Computed values

Q: What does GGA-PBEsol give for ErNiAl in P-62m?
A: The V/N is 17 Å³ per atom.

Task: estimate the PET-OMAD-S (machine-learned potential) result for Sn2Cd3SeTe4 in I4/mmm.
Answer: V/N 28 Å³ per atom

Task: estimate the r²SCAN result for Ni3Au2In2 in #166.
Answer: DOS within ~0.4 eV of EF 0.566 states/eV per atom

Q: What does HSE give for iron incorporated on the zinc sublattice in Zn2InPN4 in #31 (substituted fraction x = 1/8)?
A: The lattice parameter a is 6.369 Å, the lattice parameter b is 5.552 Å, the lattice parameter c is 5.228 Å, the ⟨d⟩ from the doped site to its 4 NNs is 2.057 Å and the ΔV/V (per-atom volumes) is 0.311 %.

Task: estimate the GGA-PBEsol result for In3GaP2Sb2 in R3m.
Answer: DOS within ~0.4 eV of EF 0.050 states/eV per atom

Q: What does HSE give for Zr3Ni4Sb2As2 in #42?
A: The calculated largest gap near EF is 0.774 eV and the calculated energy of the lowest unoccupied state relative to the highest occupied state is 0.774 eV.

Task: estimate the HSEsol+SOC result for a (100) slab of Ta2PtPd4 in #12 (8.9 Å slab).
Answer: work function φ 4.7 eV

Q: What does HSE give for Ni8AgCu3Sn4 in #123?
A: The DOS within ~0.4 eV of EF is 0.364 states/eV per atom.

Task: estimate the r²SCAN result for BaPdGa6 in P4/mmm.
Answer: lattice parameter a 4.471 Å and lattice parameter c 8.080 Å

Task: estimate the GGA-PBEsol result for a neutral vacant sulfur site (site 5 of 5) in Mg2Zn4S5Se in #8 (36-atom cell, μi = μi(pure element)).
Answer: defect formation energy 3.7 eV

Task: estimate the HSE result for the (010) surface of Cs3NaTe4 in Immm (9.7 Å film).
Answer: work function φ 3.7 eV

Task: estimate the r2SCAN+rVV10 result for a neutral Mo-on-Nb antisite (site 1 of 2) in TaNb2MoCo12 in I4mm (32-atom cell, from the pure elements).
Answer: defect formation energy 0.8 eV

Q: What does TM give for Cs3IrH6 in #225 (remark: doubtful: it includes the strain energy of another functional's geometry)?
A: The formation energy is -0.4 eV atom⁻¹.

Q: What does r²SCAN give for Hg substituting for Au (site 1 of 2) in Au3Ag12Cu in P4/mmm (1 in 6)?
A: The DOS within ~0.4 eV of EF is 0.270 states/eV per atom.

Q: What does HSE give for a (10-11)-oriented film of Pt2PdIn4 (film thickness ~7 Å, plane indexed on the ordered lattice, Ga replacing the outermost In atoms)?
A: The DOS within ~0.2 eV of EF is 0.300 states/eV per atom.

Task: estimate the GGA-PBEsol result for a neutral vacant potassium site (site 1 of 2) in K3HfNb2O9 in #164 (calculated in a cell of 30 atoms).
Answer: DOS within ~0.4 eV of EF 0.468 states/eV per atom

Q: What does r²SCAN give for WCoGe in #62?
A: The V/N is 13 Å³ per atom.

Task: estimate the HSEsol result for SrNi2Ge2 in #69.
Answer: V/N 17 Å³ per atom

Task: estimate the r²SCAN result for a (11-20) slab of La2PtAl in #160 (13.6 Å slab).
Answer: γ_surf 1.1 J m⁻²

Q: What does r2SCAN+SOC give for a neutral vacant aluminum site (12-fold site) in In6Al7 in #166 (calculated in a cell of 26 atoms)?
A: The DOS within ~0.4 eV of EF is 0.390 states/eV per atom.

Q: What does HSE give for CoPS in Pca21?
A: The calculated bandgap is 2.1 eV.
Experimentally, CoPS (pyrite-type derivative, tetragonal) has a band gap of 0.4 eV (298 K).

Task: estimate the HSE result for a (101) slab of Mg2Rh3In in #123 (11.9 Å slab).
Answer: DOS within ~0.2 eV of EF 0.342 states/eV per atom

Task: estimate the GGA-PBEsol result for a (100) slab of Nb5W2 in #139 (4.8 Å slab).
Answer: work function φ 3.7 eV

Q: What does vdW-DF3-opt2 give for a two-dimensional crystal of HfZrS2Se2 in #8 (number of layers: 1)?
A: The electron affinity (EA) is 5.3 eV.

Task: estimate the r²SCAN result for a (100) slab of Rh3In in #139 (3.9 Å slab).
Answer: γ_surf 1.8 J m⁻²

Task: estimate the GGA-PBEsol result for ordered CoGe1.5Si0.5 in #39.
Answer: calculated bandgap 0.0 eV

Q: What does PET-OMat-S (machine-learned potential) give for neutral niobium on the tungsten site in Ta3NbW2Ru2 in #25 (32-atom cell, μi = μi(pure element))?
A: The defect formation energy is 0.0 eV.

Task: estimate the GGA-PBEsol result for Sr4Pt2Au in #166.
Answer: formation energy -0.6 eV atom⁻¹

Q: What does vdW-DF3-opt2 give for CdAs2 in I4122?
A: The calculated energy of the lowest unoccupied state relative to the highest occupied state is 0.106 eV.

Q: What does r2SCAN+SOC give for a neutral vacant tantalum site in TaWSi4 in #12 (calculated in a cell of 36 atoms)?
A: The DOS within ~0.4 eV of EF is 0.275 states/eV per atom.

Q: What does r2SCAN+SOC give for indium incorporated on the silicon sublattice in La3CuAl3Si2 in #157 (substituted fraction x = 1/6) (remark: doubtful: it includes the strain energy of another functional's geometry)?
A: The substitution energy is 0.5 eV.

Task: estimate the HSE result for Sc2NiAl8 in #123.
Answer: DOS within ~0.4 eV of EF 0.266 states/eV per atom